{"compound": "Pd2YAs2", "space_group": "#164", "method": "LAK", "density of states within about 0.2 eV of the Fermi level [states/eV per atom]": 0.650}
{"compound": "HfSc2Te4", "space_group": "#65", "method": "BEEF-vdW", "density of states within about 0.2 eV of the Fermi level [states/eV per atom]": 0.647}
{"compound": "Y2Sm3Mg", "space_group": "#123", "method": "PBEsol", "density of states within about 0.2 eV of the Fermi level [states/eV per atom]": 5.019, "spin polarisation near the Fermi level [%]": 74.20, "largest spin moment on one atom [μB]": 5.909}
{"compound": "Nb3In", "space_group": "Pm-3n", "system": "+0.5% biaxial strain in the (110) plane", "method": "HSE06", "density of states within about 0.2 eV of the Fermi level [states/eV per atom]": 1.215, "energy relative to the unstrained cell [meV/atom]": -0.689, "mean in-plane stress, positive in tension [GPa]": -0.408}
{"compound": "CoIrRuNb", "space_group": "#47", "system": "+0.8% biaxial strain parallel to (001)", "method": "HSE03+SOC", "density of states within about 0.2 eV of the Fermi level [states/eV per atom]": 0.524, "mean Fermi velocity [10⁵ m/s]": 5.296, "energy relative to the unstrained cell [meV/atom]": 2.852, "mean in-plane stress, positive in tension [GPa]": 4.067}
{"compound": "AlNiPtLa", "space_group": "#160", "method": "LDA", "density of states within about 0.2 eV of the Fermi level [states/eV per atom]": 0.567, "mean Fermi velocity [10⁵ m/s]": 4.609}
{"compound": "Al3CoTa2", "space_group": "#166", "system": "+1% uniaxial strain parallel to [11-20]", "method": "HSE06", "density of states within about 0.2 eV of the Fermi level [states/eV per atom]": 0.545, "energy relative to the unstrained cell [meV/atom]": 0.985, "uniaxial stress, positive in tension [GPa]": 2.299}
{"compound": "Ag8VNb", "space_group": "#65", "method": "r2SCAN", "density of states within about 0.2 eV of the Fermi level [states/eV per atom]": 0.601}
{"compound": "Cu2SnSiP4", "space_group": "I-4", "method": "r2SCAN", "density of states within about 0.2 eV of the Fermi level [states/eV per atom]": 0.482}
{"compound": "Pd8TeS", "space_group": "#81", "system": "-0.8% biaxial strain parallel to (001)", "method": "rMS-RPBEl", "density of states within about 0.2 eV of the Fermi level [states/eV per atom]": 0.471}
{"compound": "rutile MoO2", "space_group": "P42/mnm", "method": "HSE06", "density of states within about 0.2 eV of the Fermi level [states/eV per atom]": 0.075, "spin polarisation near the Fermi level [%]": 100, "largest spin moment on one atom [μB]": 1.355}
{"compound": "Au3Ta", "space_group": "#59", "method": "HSE06", "density of states within about 0.2 eV of the Fermi level [states/eV per atom]": 0.242}
{"compound": "ZnAgAu2Sc2Mg2", "space_group": "#115", "method": "mBEEF", "density of states within about 0.2 eV of the Fermi level [states/eV per atom]": 0.521}
{"compound": "GaZr2", "space_group": "#140", "method": "HSE06", "density of states within about 0.2 eV of the Fermi level [states/eV per atom]": 0.764}
{"compound": "NaCl-type BAs", "method": "r2SCAN+SOC", "density of states within about 0.2 eV of the Fermi level [states/eV per atom]": 0.363, "mean Fermi velocity [10⁵ m/s]": 13.01}
{"compound": "RuW3", "space_group": "#71", "system": "lattice parameters set to V3Ru values", "method": "optPBE-vdW", "density of states within about 0.2 eV of the Fermi level [states/eV per atom]": 0.735, "mean Fermi velocity [10⁵ m/s]": 5.094}
{"compound": "MoW3", "space_group": "#223", "method": "revTPSS", "density of states within about 0.2 eV of the Fermi level [states/eV per atom]": 0.341}
{"compound": "CaZn2Si2", "space_group": "P63/mmc", "method": "r2SCAN", "remark": "doubtful", "density of states within about 0.2 eV of the Fermi level [states/eV per atom]": 0.419}
{"compound": "GaAgRhCa2", "space_group": "#44", "method": "GAM", "density of states within about 0.2 eV of the Fermi level [states/eV per atom]": 0.570}
{"compound": "AuTa4SiC2", "space_group": "#187", "method": "r2SCAN+SOC", "density of states within about 0.2 eV of the Fermi level [states/eV per atom]": 0.397}
{"compound": "Sn2Si3C4Ge", "space_group": "#160", "system": "4.5 GPa", "method": "PBEsol", "density of states within about 0.2 eV of the Fermi level [states/eV per atom]": 0.129}
{"compound": "ThCr2Si2-type Co2SrSi2", "space_group": "#139", "method": "WC", "density of states within about 0.2 eV of the Fermi level [states/eV per atom]": 0.437}
{"compound": "Pd2PtMg", "space_group": "#123", "system": "+2% biaxial strain parallel to (001)", "method": "optPBE-vdW", "density of states within about 0.2 eV of the Fermi level [states/eV per atom]": 0.966, "mean Fermi velocity [10⁵ m/s]": 3.607, "energy relative to the unstrained cell [meV/atom]": 3.545, "mean in-plane stress, positive in tension [GPa]": 1.931}
{"compound": "NbTi3N4", "space_group": "#139", "method": "rVV10", "density of states within about 0.2 eV of the Fermi level [states/eV per atom]": 0.453}
{"compound": "Ni2PtSc3", "space_group": "#123", "method": "vdW-DF", "density of states within about 0.2 eV of the Fermi level [states/eV per atom]": 0.631}
{"compound": "Al2CaGe2", "space_group": "#164", "system": "lattice parameters set to YAl2Ge2 values", "method": "r2SCAN+rVV10", "density of states within about 0.2 eV of the Fermi level [states/eV per atom]": 0.137}
{"compound": "Ir2Cu2Ni", "space_group": "C2/m", "method": "HSE03", "density of states within about 0.2 eV of the Fermi level [states/eV per atom]": 0.516, "spin polarisation near the Fermi level [%]": -0.59, "largest spin moment on one atom [μB]": 1.132}
{"compound": "GaNiY", "space_group": "#187", "method": "HSEsol", "density of states within about 0.2 eV of the Fermi level [states/eV per atom]": 0.566, "mean Fermi velocity [10⁵ m/s]": 5.942}
{"compound": "TiAg3Te4", "space_group": "P-43m", "method": "SCAN", "density of states within about 0.2 eV of the Fermi level [states/eV per atom]": 0.879}
{"compound": "YMg5", "space_group": "P6/mmm", "method": "LDA (VWN)", "density of states within about 0.2 eV of the Fermi level [states/eV per atom]": 0.598}
{"compound": "WB2", "space_group": "#166", "method": "WC", "density of states within about 0.2 eV of the Fermi level [states/eV per atom]": 0.125}
{"compound": "La2Cu2Sn", "space_group": "Immm", "method": "HISS+SOC", "density of states within about 0.2 eV of the Fermi level [states/eV per atom]": 0.589}